DFT results

Compound  Symmetry  Theory  Result
monoclinic BaPO₃F  P2₁/c  r2SCAN shifted to the HSE06 gap  refractive index at 589 nm for light polarized at 36° to a 1.62; refractive index n along [010] at λ = 589 nm 1.63; principal index of refraction at λ = 589 nm with vibration direction 51° from c 1.63
Ba2NiP2  C2/m  r2SCAN+rVV10  ⟨V_Bader⟩(Ba) 26.7 Å3; ⟨V_Bader⟩(Ni) 16.5 Å3; ⟨V_Bader⟩(P) 27.3 Å3